First-principles data

* a free-standing (101) film of 5 cation layers cut from tetragonal (P42/nmc) HfO2, indexed on a 3.6 × 3.6 × 5.2 Å cell, 1×2 cell, bare: one-shot HSE06 on r2SCAN+rVV10 orbitals and geometries (remark: not checked against measurements; it may have no barrier to the lower form; only metastable; the k-mesh can miss a band edge) ionization energy averaged over both surfaces 8.02 eV, electron affinity E$_{vac}$ − E$_{C}$ (avg. of both sides) 1.87 eV, computed E$_{g}$ (counting any surface states) 6.2 eV
* vacuum-separated ZrO$_{2}$ (110) slab containing 8 cation layers and constructed from the monoclinic structure (space group P21/c), with 1 × (3 O replaced by 2 N) on each face per 39 Å² cell: r2SCAN+rVV10 (remark: the same calculation in HSE06 missed its lab check; the k-mesh can miss a band edge) ionisation potential from the bulk valence band maximum averaged over the two faces 5.88 eV
* vacuum-separated Hf$_{0.5}$Zr$_{0.5}$O$_{2}$ ($\bar{1}$01) slab containing 8 cation layers and constructed from the monoclinic structure (space group P21/c), Hf and Zr in alternate planes, with 3 × (O replaced by NH) on each face per 35 Å² cell: HSE06 on r2SCAN+rVV10 geometries (remark: not checked against measurements; sensitive to the arrangement of H; the k-mesh can miss a band edge) ionization energy averaged over both surfaces 5.34 eV, electron affinity E$_{vac}$ − E$_{C}$ (avg. of both sides) 0.78 eV, computed E$_{g}$ (counting any surface states) 4.6 eV